Calculated properties

When an ordered monolayer of the carboxylic acid C19H38O2 (R-COOH → RCOO* + H*, R = octadecyl, H* on a surface anion) on bare (010) facet of the β polymorph of Ga2O3 (molecules packed at 2.91 per nm², 2 to a cell) is calculated with rev-vdW-DF2 (remark: not checked against measurements; the uncoated surface has a lower, rebuilt form), the SAM formation energy per molecule vs the unfunctionalized surface and gas-phase precursor (negative if exothermic) is -3.93 eV and the SAM formation energy per area vs the unfunctionalized surface and gas-phase precursor (favorable when negative) is -11.4 eV/nm².
We ran PBEsol on HSE06 geometries on a Pt-for-Zr substitution (Pt_{Zr}) in m-zirconia (charge -3, spin 1/2, about C1 symmetry, nucleus: O with 1 Pt at 2.03 Å and 3 Zr at 2.07 to 2.23 Å, 2.03 Å from the atom with the most spin) (remark: this charge is never the stable one) and found that its ¹⁷O A_iso is -8.78 MHz, its ¹⁷O anisotropic hfi parameter (A∥ − a)/2 is -2.64 MHz, its ¹⁷O quadrupolar coupling constant CQ is -3.22 MHz and its Voronoi atomic spin population ρ is 0.021 electrons.
We ran r²SCAN+rVV10 on the band of the antisymmetric Hf-O stretch of OH bonded to two Hf (mixed with the bend of OH bonded to two Hf; the higher in wavenumber of 2 such; one mode per cell) at the reacting site before the step O-HfCl3* + H2O → O-HfCl2(OH)* + HCl (earlier: HfCl4 binds at O-H and loses Cl as HCl) on amorphous HfO2 surface with 6.7 OH groups per nm² (in-plane cell area of 1.2 nm²) (remark: not checked against measurements; one small patch, and a learned potential made the glass; less sure, as it couples to atoms that were held) and found that its integrated IR absorption intensity per cell, polarised along the surface normal is 25 km/mol.
When an O vacancy with added NH near the interface of Al2O3 on GaN(0001) (0.8 Å into the amorphous Al2O3 from interface 1, the Ga face, (0001), of GaN against Al2O3) is calculated with r²SCAN (remark: one site in one model; a lower structure may be missing; not checked against measurements), the binding energy (bound if positive) w.r.t. the free NH radical, p-type limit with EF at the VBM of GaN is 3.34 eV and the binding energy (positive if bound) relative to a free NH radical, Fermi level at mid-gap of GaN is 5.71 eV.
When a surface C atom (bonded to 2 H and O, and to O of the adsorbate; 0.1 Å below the adsorbate-free surface's top heavy atom) beside reacted O2 (turned into HO2 (with H from the slab, on C)) on low-cristobalite SiO2(101) covered with OCH3 at an areal density of 4.9 nm⁻² (adsorbed at a surface density of 0.61 × 10¹⁴ per cm²) is calculated with r²SCAN ΔSCF on r²SCAN+rVV10 geometries (remark: its lab check passed, but had no case like this; other products may be lower), the C 1s core ionization energy (relative to the vacuum level of the surface with no adsorbate, calibrated using one experimental peak) is 292.77 eV.
When the reaction Al(CH3)3(g) + H* → Al(CH3)2* + CH4(g) (exchange with a surface group; the molecule's C atom bonds to the surface group's H atom, and the rest of the molecule stays on the surface) at a surface In atom on hydrogen-covered InN(0001) (3/4 ML H, 1.30 nm² supercell) is calculated with r²SCAN+rVV10 (remark: a carrier lies partly on the slab's underside), the Bader atomic charge Q(In) of the reacting atom in the transition-state structure is 1.04 e, the Bader atomic charge Q(H) of the reacting atom in the transition-state structure is -0.01 e, the Bader atomic charge Q(Al) of the reacting atom in the transition-state structure is 2.37 e and the Bader atomic charge Q(C) of the reacting atom in the transition-state structure is -0.59 e.
We ran r²SCAN with a full core hole on an O atom (neighbours Zn at 2.00 Å (which has 4 O), Zn at 2.01 Å (4 O), Zn at 2.06 Å (4 O), In at 2.06 Å (4 O); 2.26 Å from the defect) at an O vacancy (charge +2; the missing O was bonded to 2 In and 2 Zn; nearest metals Zn at 2.2 Å, In at 2.5 Å, In at 2.6 Å, Zn at 2.7 Å and Zn at 3.1 Å) in amorphous ternary oxide containing indium and zinc in a mole ratio of 1 to 2 (1 eV broadening applied, energy calibrant: measured ZnO peak) (remark: such values missed their lab check; a learned potential made the glass) and found that its O K-edge absorption onset at a cross section of 0.25 Mb is 531.68 eV, its centroid energy of the O K-edge absorption spectrum between 528 and 548 eV is 538.48 eV, its O K-edge NEXAFS peak position (1st of 2) is 534.9 eV and its O K-edge XAS peak position (peak 2 of 2) is 542.6 eV.
We ran r²SCAN-D4//ωB97X-D3(BJ) on the gas-phase proton-transfer reaction BBr(NH2)2 + NH3 → B(NH2)3 + HBr (remark: the same calculation in ωB97M-V missed its lab check on activation energies) and found that its 298 K activation enthalpy for the singlet channel measured from the separated-reactant asymptote is 11.8 kJ mol⁻¹.
We ran HSE on the S-H pair (S_{As}–H_{i}) in zinc-blende gallium arsenide (F-43m) (spin magnetic moments of 0 and 1 μB in charge states +2 and +1, respectively, metastable in charge state +2) (remark: one charge is never the lowest (negative U); the pair isn't bound at some charges) and found that its configuration-coordinate difference ΔQ between the q = +2 and q = +1 equilibrium geometries is 3.59 amu^½ Å and its largest single-atom relaxation between charge states +2 and +1 is 0.36 Å.
When the reaction P2(g) → P2* (adsorption of a growth species) on clean AlAs(001) c(4×4)β (in-plane supercell area of 1.28 nm²) is calculated with HSE06-D3(BJ)//r²SCAN+rVV10 (remark: a bond of the slab itself opens; its k-points omit Γ, so the gap may be too wide), the calculated slab gap (with surface states) before adsorption is 1.64 eV, the E_HOMO − E_vac of the slab before adsorption is -5.55 eV, the lowest empty level of the slab prior to adsorption, with respect to the vacuum level is -3.92 eV, the calculated slab band gap with the molecule adsorbed is 1.58 eV, the slab HOMO after adsorption w.r.t. the vacuum level is -5.58 eV and the vacuum-aligned LUMO of the slab after adsorption is -4.00 eV.
When the aqueous [Ce(C6H5O7)(OH)(H2O)4]⁻ ion (distorted dodecahedral, doublet, ligand bound by 1 alcohol OH and 2 carboxyl O, protonated at coordinated alcohol O; ligand, in any protonation state: citrate) is calculated with B3LYP-D4/C-PCM with no outer waters, the maximum harmonic vibrational wavenumber is 3837 cm⁻¹.
We ran r²SCAN molecular dynamics on the recoil ejection of Si from the surface of 4H-SiC(000-1) with one H on each top C atom (0.98 nm² slab at 0 K, Si launched along the outward normal from 1.70 Å below the top atom, 4 bonds to substrate C) (remark: not checked against measurements; from the kinematics of one elastic head-on hit from behind, so not a sputtering threshold) and found that its He ion energy required to give the threshold recoil in a head-on elastic collision is 39.7 eV, its Ne ion energy required to give the threshold recoil in a head-on elastic collision is 17.8 eV, its Ar ion energy required to give the threshold recoil in a head-on elastic collision is 17.9 eV, its Kr ion energy required to give the threshold recoil in a head-on elastic collision is 23.1 eV, its Xe ion energy required to give the threshold recoil in a head-on elastic collision is 29.9 eV and its electron energy Ee required to produce the threshold recoil in a head-on elastic collision is 188 keV.
When the Ta-Zn pair (Ta_{Sn}–Zn_{Sn}) in rutile tin dioxide (ground-state configuration in each charge state) is calculated with HSEsol (remark: not checked against measurements), the relaxation volume ΔV_rel of the -1 charge state, Fermi energy at the valence band edge is -0.5 Å3, the V_rel (q = -1, EF = CBM) is -9.0 Å3, the slope of defect formation energy vs. (001) biaxial tensile strain, charge state -1, Fermi level at VBM is -20 meV/% and the slope of defect formation energy vs. tensile strain, uniaxial stress along [100], charge -1, Fermi level at the valence band edge is -4 meV/%.
When gaseous CrOBr2 (name: dibromooxochromium) is calculated with G0W0@ωB97X-D3(BJ)//ωB97X-D3(BJ) (remark: not checked against measurements), the ionisation energy of occupied level 1, counted from the highest, degenerate levels grouped is 10.4 eV, the ionisation energy of occupied level 2, counted from the highest, degenerate levels grouped is 10.9 eV, the ionisation energy of occupied level 3, counted from the highest, degenerate levels grouped is 11.2 eV, the ionisation energy of occupied level 4, counted from the highest, degenerate levels grouped is 11.3 eV, the ionisation energy of occupied level 5, counted from the highest, degenerate levels grouped is 11.5 eV and the ionisation energy of occupied level 6, counted from the highest, degenerate levels grouped is 11.8 eV.
When cadmium telluride (F-43m) (tensile loading in the [210] direction, uniaxial stress state) is calculated with r²SCAN (remark: this method missed its lab check), the ideal tensile strength σ_ideal at the first Cauchy stress maximum is 5.50 GPa and the ideal strength to Young's modulus ratio is 0.171.
When Mn substituting for Al at the Σ5 (310)[001] symmetric tilt grain boundary in θ-CuAl2 (GB solute coverage = 1.1 atoms nm⁻²) is calculated with RPBE (remark: not checked against measurements; may include another fault beside the boundary), the minimum E_seg with respect to an equivalent bulk CuAl2 site (negative if bound) is -0.35 eV.